First-principles data

Task: estimate the HSE06 on r2SCAN geometries result for an In atom (bonded to 6 O at 2.09 to 2.48 Å) in low-density non-crystalline InGaZnO4 (mass density 4.75 g/cm³) (quenched structure 2, no defects) (remark: such values missed their lab check, which had only other elements; a learned potential made the glass).
Answer: ¹¹⁵In quadrupole coupling C_Q (eQV_zz/h) -227 MHz